DFT results

baddeleyite-type HfO2, Hf_i, charge +3, spin 1/2, about C1 symmetry, nucleus: Hf with 7 O at 2.06 to 2.19 Å, 3.28 Å from the atom with the most spin / DD-PBE0 on HSE06 geometries / local spin population from Voronoi analysis 0.005 electrons
diamond cubic Si in Fd-3m, Pt on Si's site next to interstitial F, charge 0, spin 1/2, about Cs symmetry, nucleus: Si with 3 Si at 2.34 to 2.36 Å and 1 Pt at 2.35 Å, 2.35 Å from the atom with the most spin, mean of 2 alike / DD-PBE0 on HSE06 geometries (remark: sensitive to the k-mesh) / local spin population from Voronoi analysis 0.143 electrons
α-quartz SiO2, H_i–V_Si complex, charge +1, spin 1, about C1 symmetry, nucleus: Si with 4 O at 1.61 to 1.62 Å, 3.29 Å from the atom with the most spin / PBEsol on HSE06 geometries / local spin population from Voronoi analysis 0.000 electrons
3C-SiC in F-43m, No. 216, V_Si–V_C complex, 3C polytype, charge -1, spin 1/2, about Cs symmetry, nucleus: C with 4 Si at 1.88 to 1.91 Å, 2.94 Å from the atom with the most spin, mean of 2 alike / r2SCAN on HSE06 geometries / local spin population from Voronoi analysis 0.035 electrons